Calculated properties

Q: What does HSE06 give for ordered In0.5Al0.5Se0.25S0.75 (Cm) (remark: doubtful: it includes the strain energy of another functional's geometry)?
A: The ΔE_mix vs. C2/m InAlS2 and C2/m InAlSe2 is 5.127 meV atom⁻¹.